Compound  Space group  Functional  Resistivity times mean free path along worst axis [×10⁻¹⁶ Ω m²]
Y2RuAu  P4/mmm  r²SCAN  14.8
Rh5Zn4Al  P4/mmm  r²SCAN  13.3
monoclinic LaRhSn  C2/m  r²SCAN  41.6
Cu3PtO6  P1  r²SCAN+U  354